First-principles data

α-O [C2/m, #12] (at p = 1.5 GPa) was studied in Hartree-Fock, where its magnetic moment per atom equals 1.00 μ_B/atom.
trigonal HfCrSi2C4 [P3m1, #156] (at the lattice parameters of HfTaSi2C4) was studied in r2SCAN meta-GGA, where its magnetic moment per atom equals 0.25 μ_B/atom.
orthorhombic BaCu3O4 [Cmmm, #65] (+2% (010) biaxial strain) was studied in PBEsol+D3(BJ), where its magnetic moment per atom equals 0.06 μ_B/atom.
tetragonal NiFeSe2 [P-4m2, #115] was studied in DFT-LDA (remark: not the ground state), where its magnetic moment per atom equals 0.40 μ_B/atom.
cubic MnIrCoGe [F-43m, #216] (at p = 6 GPa) was studied in HSE06 hybrid DFT, where its magnetic moment per atom equals 1.28 μ_B/atom.
Within DFT-LDA, TiPdTe4 [P-3m1] (on the lattice of PtPdTe4) is found to have a magnetic moment per atom of 0.00 μ_B/atom.
Within DFT (PBEsol), orthorhombic Mg3MnFe2Pt6 [Cmmm, #65] (remark: not the ground state; doubtful: it relaxed to a cell whose proportions differ from the given one's by over 8%) is found to have a magnetic moment per atom of 0.90 μ_B/atom.
Within r2SCAN meta-GGA, ScMn5 [F-43m] (remark: not the ground state; doubtful) is found to have a magnetic moment per atom of 1.65 μ_B/atom.
Within r2SCAN meta-GGA, tetragonal LaCoNiP2 [I-4m2, #119] is found to have a magnetic moment per atom of 0.34 μ_B/atom.
rhombohedral LaLuFe2O6 [R32, #155] was studied in LAK, where its magnetic moment per atom equals 1.00 μ_B/atom.
rhombohedral LaFeO3 was studied in DFT (PBEsol), where its magnetic moment per atom equals 0.58 μ_B/atom. In experiments on LaFeO3 (orthorhombic perovskite, Pnma), the saturation moment per atom is 0.0088 μB (single crystal, in a saturating field, weak ferromagnetic moment of canted antiferromagnet, bulk).
Within DFT (PBEsol), MnFe2Ni [I4/mmm] (+2% biaxial strain in the (001) plane) (remark: doubtful) is found to have a magnetic moment per atom of 0.51 μ_B/atom.
orthorhombic Ta2Fe2Ir3Rh [Fmmm, #69] was studied in AM05, where its magnetic moment per atom equals 0.41 μ_B/atom.
tetragonal Na2MnSnS4 [I-4, #82] (+3% (001) biaxial strain) was studied in PBE0, where its magnetic moment per atom equals 0.00 μ_B/atom.
cubic FeCo2Pb [Fm-3m, #225] (at the lattice parameters of FeCo2Ge) was studied in DFT (PBEsol), where its magnetic moment per atom equals 1.19 μ_B/atom.
LaBiFe2O6 [R32] was studied in DFT (PBEsol), where its magnetic moment per atom equals 0.60 μ_B/atom.